Calculated properties

crystal; symmetry; theory; result
Ac2SiI2; P-3m1; rMS-RPBEl; mean electron effective mass 0.34 electron masses
CaLaAuGa; P4/nmm; PBEsol; volume 24.3 Å³ per atom